orthorhombic tridymite (SiO2) in C2221, uniaxial strain ε = +1.5% along [010] by revPBE -> electron effective mass m* 0.56 m0; vs lab value: SiO2 (amorphous): electron mass = 0.5 m_e (film, tunnelling effective mass, thermally grown thin oxide, Fowler-Nordheim tunnelling)
Se3Cl2 in P21/c by LDA (remark: doubtful) -> electron effective mass m* 0.81 m0